When HgCd2O3 (space group R-3m) is calculated with r²SCAN, the computed band gap is 0.43 eV.
When InTi8Sn7F48 (space group Cmmm) is calculated with HSE, the computed band gap is 1.97 eV.
When SiO2 (space group I222) is calculated with HSE, the computed band gap is 7.54 eV. Experimentally, SiO2 (quartz, P3121) has a band gap of 9.0 eV (approximate).
When BaAl2C2 (space group Amm2) is calculated with r²SCAN, the computed band gap is 0.79 eV.
When GaGe2As (space group Pmn21) is calculated with HSE, the computed band gap is 0.92 eV.
When CrSn2O4(PO4)2 (space group P2_1/c) is calculated with r2SCAN+rVV10, the computed band gap is 2.44 eV.
When Sr4CuFe3O12 (space group Im-3m) is calculated with r²SCAN, the computed band gap is 0.00 eV.
When La4AlN5 (space group Cmc2_1) is calculated with r2SCAN+rVV10, the computed band gap is 1.45 eV.
When AgMgPO4·H2O (space group Pc) is calculated with HSE, the computed band gap is 3.78 eV.
When HAs3O8 (space group P1) is calculated with r2SCAN+D4, the computed band gap is 3.24 eV.
When LuUO4 (space group P4/mmm) is calculated with r²SCAN, the computed band gap is 0.00 eV.
We ran HSE on BaBiO3 (space group R3) and found that its computed band gap is 2.76 eV.
We ran HSE on CaAg2SiSe4 (space group I222) and found that its computed band gap is 0.80 eV.
We ran HSE on CaMg3Ni2H8 (space group P2_1) and found that its computed band gap is 2.26 eV.
We ran an optimally tuned hybrid with spin-orbit coupling on ScSbO4 (space group Pnc2) and found that its computed band gap is 5.11 eV.
We ran HSE on HfSnN2 (space group R3m) and found that its computed band gap is 1.30 eV.